Calculated properties

Q: What does DFT-PBEsol give for La$_4$Ag$_2$O in I4/mmm?
A: The calculated band gap is 0.00 eV.

Task: estimate the DFT-PBEsol result for V$_6$IrRh in Pm$\bar{3}$.
Answer: calculated band gap 0.00 eV

Q: What does DFT-PBEsol give for Ta3TiC2Sn2 in P3m1?
A: The cell volume per atom is 15.2 A^3/atom.

Q: What does DFT-PBEsol give for the (101) surface of Mg4ScZn5 in P4/mmm (12.8 Å film)?
A: The E$_{surf}$ is 1.16 J/m².

Task: estimate the SCAN result for NaIrS$_2$ in P$\bar{3}$m1 (remark: doubtful: it includes the strain energy of another functional's geometry).
Answer: formation enthalpy -0.85 eV per atom

Task: estimate the optPBE-vdW result for Ca substituting for La in LaZnSbS in R-3m (1 in 8).
Answer: substitutional energy 1.17 eV

Q: What does MACE-MPA-0 (machine-learned potential) give for SrNb$_2$O$_6$ in C2/m?
A: The G$_H$ is 39.91 GPa, the Young's modulus (Voigt–Reuss–Hill average) is 103.6 GPa, the highest Γ-point phonon frequency of the simulation cell is 794.3 1/cm, the Hill-averaged Poisson ratio is 0.297, the longitudinal wave velocity of the polycrystalline aggregate is 5.569 km s⁻¹ and the v$_t$ (polycrystal) is 2.991 km s⁻¹.

Q: What does DFT-r2SCAN give for Li$_2$Cd$_2$In$_2$Te$_5$Se in P1?
A: The formation enthalpy is -0.75 eV per atom.

Task: estimate the DFT-r2SCAN result for Zr8Ni in I4/mmm.
Answer: near-Fermi-level density of states (DOS, window half-width ≈ 0.4 eV) 1.386 states/eV per atom

Q: What does r2SCAN+SOC give for Ge substituting for Sb (3-fold site) in BaSb3 in C2/m (1 in 24)?
A: The near-Fermi-level density of states (DOS, window half-width ≈ 0.4 eV) is 0.153 states/eV per atom.

Q: What does r2SCAN+SOC give for a neutral Vac$_{Ba}$ center in Ba$_3$MgLa$_3$Se$_8$ in R$\bar{3}$m (30-atom host supercell, chemical potentials taken from the elemental phases) (remark: doubtful: it includes the strain energy of another functional's geometry)?
A: The formation enthalpy is 2.60 eV.

Q: What does WC give for CuPSe in Pnma (remark: doubtful: it includes the strain energy of another functional's geometry)?
A: The formation enthalpy is -0.14 eV per atom.